the gas-phase dissociation GaCpMe2⁻ (rearranged) → GaCpMe + CH3⁻ was studied in ωB97M-V//ωB97X-D3(BJ) (remark: not checked against measurements), where its reaction energy for dissociation at 0 K equals 3.17 eV.
cleavage of free RhF(OH)⁺ into Rh(OH) and F with the charge retained on the F fragment was studied in ωB97M-V//ωB97X-D3(BJ) (remark: not checked against measurements), where its reaction energy for dissociation at 0 K equals 11.82 eV.
the gas-phase dissociation Ru(OH)3⁻ → Ru(OH)2 + OH⁻ was studied in ωB97M-V//ωB97X-D3(BJ) (remark: not checked against measurements; a ground state's spin is unsure), where its reaction energy for dissociation at 0 K equals 2.70 eV.
the AlCl2⁺ + NH3 dissociation channel of isolated AlCl2(NH3)⁺ was studied in ωB97M-V//ωB97X-D3(BJ) (remark: not checked against measurements), where its reaction energy for dissociation at 0 K equals 2.86 eV.
Within ωB97M-V//ωB97X-D3(BJ), the gas-phase dissociation MoO2Cl(NEtMe)⁺ → MoO2(NEtMe) + Cl⁺ (remark: not checked against measurements; the ion is at best metastable) is found to have a reaction energy for dissociation at 0 K of 8.32 eV.
the gas-phase fragmentation reaction [GeCl2(C2H4)]⁺ → [C2H4]⁺ + GeCl2 was studied in ωB97M-V//ωB97X-D3(BJ) (remark: not checked against measurements), where its reaction energy for dissociation at 0 K equals 1.56 eV.
the gas-phase dissociation SiMe2(CF3)⁺ → SiMe(CF3)⁺ + CH3 was studied in ωB97M-V//ωB97X-D3(BJ) (remark: not checked against measurements), where its reaction energy for dissociation at 0 K equals 4.36 eV.
Within ωB97M-V//ωB97X-D3(BJ), cleavage of free CoI(CO)2⁺ into Co(CO)2 and I with the charge retained on the I fragment (remark: not checked against measurements; the double hybrid and the other functionals disagree; includes a large, rough spin-orbit shift; a ground state's spin is unsure) is found to have a reaction energy for dissociation at 0 K of 4.66 eV.
the gas-phase dissociation HfEt(NMe2)2⁻ → Hf(NMe2)2 + C2H5⁻ was studied in ωB97M-V//ωB97X-D3(BJ) (remark: not checked against measurements; more diffuse functions might bind the anion more), where its reaction energy for dissociation at 0 K equals 3.07 eV.
Within ωB97M-V//ωB97X-D3(BJ), cleavage of free CH2FCl⁺ into CHFCl and H with the charge retained on the H fragment (remark: not checked against measurements) is found to have a reaction energy for dissociation at 0 K of 6.15 eV.
Within ωB97M-V//ωB97X-D3(BJ), the gas-phase dissociation C7F8⁺ → C7F7⁺ (SMILES F[C](F)c1c(F)c(F)c(F)c(F)c1F) + F (parent molecule: octafluorotoluene) (remark: not checked against measurements) is found to have a reaction energy for dissociation at 0 K of 2.83 eV.
Within ωB97M-V//ωB97X-D3(BJ), the dissociation of CCl2I⁻ into CCl2 and I⁻ in the gas phase (remark: not checked against measurements) is found to have a reaction energy for dissociation at 0 K of 0.73 eV.
cleavage of free CrF4⁺ into CrF3 and F with the charge retained on the F fragment was studied in ωB97M-V//ωB97X-D3(BJ) (remark: not checked against measurements; unsure, as CCSD(T) disagrees), where its reaction energy for dissociation at 0 K equals 8.91 eV.
Within ωB97M-V//ωB97X-D3(BJ), the gas-phase dissociation iPrCp⁺ (rearranged) → C8H10⁺ (SMILES CC(C)C1=CC=C[C]1) (rearranged) + H (parent molecule: isopropylcyclopentadienyl radical) (remark: not checked against measurements) is found to have a reaction energy for dissociation at 0 K of 5.01 eV.
Within ωB97M-V//ωB97X-D3(BJ), the gas-phase dissociation Ge(SiMe3)Cl3⁻ → GeCl3⁻ + SiMe3 (remark: not checked against measurements) is found to have a reaction energy for dissociation at 0 K of 0.77 eV.
the gas-phase dissociation Zr(MeCp)(OMe)⁺ → Zr(MeCp) + OCH3⁺ (rearranged) was studied in ωB97M-V//ωB97X-D3(BJ) (remark: not checked against measurements; a ground state's spin is unsure), where its reaction energy for dissociation at 0 K equals 6.89 eV.
Within ωB97M-V//ωB97X-D3(BJ), the gas-phase fragmentation reaction [GaCl2(AsH3)]⁺ → [AsH3]⁺ + GaCl2 (remark: not checked against measurements) is found to have a reaction energy for dissociation at 0 K of 3.26 eV.
the gas-phase dissociation AlH2(iPr)⁻ → AlH(iPr)⁻ + H was studied in ωB97M-V//ωB97X-D3(BJ) (remark: not checked against measurements), where its reaction energy for dissociation at 0 K equals 2.73 eV.
the gas-phase dissociation GaMe(tBu)⁺ → GaMe⁺ + tBu was studied in ωB97M-V//ωB97X-D3(BJ) (remark: not checked against measurements), where its reaction energy for dissociation at 0 K equals 2.99 eV.
Within ωB97M-V//ωB97X-D3(BJ), the gas-phase dissociation SbEt3⁺ → SbEt2 + C2H5⁺ (remark: not checked against measurements) is found to have a reaction energy for dissociation at 0 K of 2.81 eV.
Within ωB97M-V//ωB97X-D3(BJ), the gas-phase dissociation RhCp(C2H4)⁺ → RhCp⁺ + C2H4 (remark: not checked against measurements) is found to have a reaction energy for dissociation at 0 K of 1.63 eV.
Within ωB97M-V//ωB97X-D3(BJ), the gas-phase dissociation i-C3F7OCH3⁻ (in loosely held pieces) → CH3OC(CF3)2⁻ + F (parent molecule: heptafluoroisopropyl methyl ether) (remark: not checked against measurements) is found to have a reaction energy for dissociation at 0 K of 3.18 eV.
Within ωB97M-V//ωB97X-D3(BJ), the dissociation of CFClBr2⁻ into CClBr2 and F⁻ in the gas phase (remark: not checked against measurements) is found to have a reaction energy for dissociation at 0 K of 2.43 eV.
Within ωB97M-V//ωB97X-D3(BJ), the ZnCl2⁺ + CO dissociation channel of isolated ZnCl2(CO)⁺ (remark: not checked against measurements) is found to have a reaction energy for dissociation at 0 K of 1.23 eV.
the gas-phase dissociation C2F5CH=CH2⁻ (much stretched) → C2F5 + C2H3⁻ (parent molecule: 3,3,4,4,4-pentafluoro-1-butene) was studied in ωB97M-V//ωB97X-D3(BJ) (remark: not checked against measurements; the ion is at best metastable; a dipole-bound anion wouldn't show in this basis), where its reaction energy for dissociation at 0 K equals 3.69 eV.
Within ωB97M-V//ωB97X-D3(BJ), the gas-phase dissociation Ta(tBu)Cl4⁺ → TaCl4 + tBu⁺ (remark: not checked against measurements) is found to have a reaction energy for dissociation at 0 K of 0.27 eV.
Within ωB97M-V//ωB97X-D3(BJ), the gas-phase dissociation Mo(iPrCp)H2⁻ → MoH2 + iPrCp⁻ (remark: not checked against measurements; a ground state's spin is unsure) is found to have a reaction energy for dissociation at 0 K of 2.91 eV.
the gas-phase dissociation SeMe(SMe)⁻ → Se(SMe) + CH3⁻ was studied in ωB97M-V//ωB97X-D3(BJ) (remark: not checked against measurements), where its reaction energy for dissociation at 0 K equals 2.61 eV.
Within ωB97M-V//ωB97X-D3(BJ), the gas-phase dissociation MoO2Cl2(py)⁺ (rearranged) → MoO2Cl(py)⁺ + Cl (py: pyridine) (remark: not checked against measurements) is found to have a reaction energy for dissociation at 0 K of 1.02 eV.
Within ωB97M-V//ωB97X-D3(BJ), the gas-phase dissociation Mo(CO)2(CNMe)⁺ → Mo(CO)2⁺ + CNMe (CNMe: methyl isocyanide) (remark: not checked against measurements; unsure, as CCSD(T) disagrees; a ground state's spin is unsure) is found to have a reaction energy for dissociation at 0 K of 2.35 eV.
the gas-phase dissociation ZrCl2(OMe)⁻ → ZrCl2⁻ + OCH3 was studied in ωB97M-V//ωB97X-D3(BJ) (remark: not checked against measurements), where its reaction energy for dissociation at 0 K equals 4.62 eV.
Within ωB97M-V//ωB97X-D3(BJ), the gas-phase dissociation RuCpCl⁺ → RuCl + Cp⁺ (remark: not checked against measurements; unsure, as CCSD(T) disagrees) is found to have a reaction energy for dissociation at 0 K of 4.76 eV.